{"formula": "NbMo8", "sg": "I4/mmm", "case": "+1% (001) biaxial strain, out-of-plane dimension fixed", "xc": "r2SCAN meta-GGA", "DOS within ~0.2 eV of EF [states/eV per atom]": 0.534, "strain energy [meV atom⁻¹]": 6.132, "average in-plane stress (tensile positive) [GPa]": 5.963}
{"formula": "TiIn7", "sg": "Fm-3m", "xc": "optB88-vdW", "DOS within ~0.2 eV of EF [states/eV per atom]": 0.767}
{"formula": "Ge3Si4C3", "sg": "Cm", "case": "+1.5% (100) biaxial strain, out-of-plane dimension fixed", "xc": "r2SCAN-L", "DOS within ~0.2 eV of EF [states/eV per atom]": 0.084}
{"formula": "Au4Sn2BiSb", "sg": "I-4m2", "xc": "r2SCAN meta-GGA", "DOS within ~0.2 eV of EF [states/eV per atom]": 0.401}
{"formula": "Ti2Nb3MoC4", "sg": "P3m1", "xc": "GGA-PBEsol", "DOS within ~0.2 eV of EF [states/eV per atom]": 0.742}
{"formula": "Ti2CoPtSi2", "sg": "R3m", "xc": "vdW-DF-cx", "DOS within ~0.2 eV of EF [states/eV per atom]": 0.640}
{"formula": "TaWIr6", "sg": "P-6m2", "case": "+1% equibiaxial strain in (0001)", "xc": "GGA-PBEsol", "DOS within ~0.2 eV of EF [states/eV per atom]": 0.455, "strain energy [meV atom⁻¹]": 6.270, "average in-plane stress (tensile positive) [GPa]": 7.138}
{"formula": "Ti4TaSi5", "sg": "P4/mmm", "xc": "r2SCAN meta-GGA", "DOS within ~0.2 eV of EF [states/eV per atom]": 0.544}
{"formula": "ordered Sr0.5Ca1.5Ge3", "sg": "Pm", "xc": "r2SCAN+SOC", "DOS within ~0.2 eV of EF [states/eV per atom]": 0.185}
{"formula": "YCrRh6", "sg": "P4/mmm", "xc": "MS0", "DOS within ~0.2 eV of EF [states/eV per atom]": 0.658}
{"formula": "TiAuNiGa", "sg": "F-43m", "case": "fixed TiPdNiGa cell", "xc": "HSE06 hybrid DFT", "DOS within ~0.2 eV of EF [states/eV per atom]": 0.354, "maximum local spin moment [μ_B]": 0.001}
{"formula": "Eu2GeN2O2", "sg": "P-3m1", "xc": "GGA-PBEsol", "DOS within ~0.2 eV of EF [states/eV per atom]": 1.516, "spin polarisation in the vicinity of the Fermi level [%]": 100, "maximum local spin moment [μ_B]": 6.032}
{"formula": "ScMnTiSi2", "sg": "C2/m", "xc": "r2SCAN meta-GGA", "DOS within ~0.2 eV of EF [states/eV per atom]": 0.721}
{"formula": "ordered MgGeSe1.5Te1.5", "sg": "Cm", "case": "+2% equibiaxial strain in (001)", "xc": "DFT-LDA", "DOS within ~0.2 eV of EF [states/eV per atom]": 0.100}
{"formula": "CoRu2Cu", "sg": "P4/mmm", "xc": "DFT-LDA", "DOS within ~0.2 eV of EF [states/eV per atom]": 1.307, "average electron speed at the Fermi level [10⁵ m/s]": 3.076, "spin polarisation in the vicinity of the Fermi level [%]": -12.14, "maximum local spin moment [μ_B]": 0.677}
{"formula": "CsMnOSe", "sg": "P4/nmm", "case": "fixed TlMnOSe cell", "xc": "r2SCAN meta-GGA", "DOS within ~0.2 eV of EF [states/eV per atom]": 0.659, "spin polarisation in the vicinity of the Fermi level [%]": 99.24, "maximum local spin moment [μ_B]": 3.993}